Computed values

r²SCAN predicts that Ti3ReNi2 (#123) has a lattice constant a of 3.091 Å, a lattice constant c of 8.769 Å, a density of 8.861 g/cm³ and a mean distance to the nearest neighbour of 2.612 Å.
r²SCAN predicts that HfTe (P-6m2) has a bulk modulus of 109 GPa.